First-principles data

## cubic Nb-Mn-Ru compound Nb12Mn3Ru [Pm-3m, No. 221]
r2SCAN results
atomic volume: 16.7 Å3/atom

## GeW2O6 [P21/m]
r2SCAN+rVV10 results
atomic volume: 14.3 Å3/atom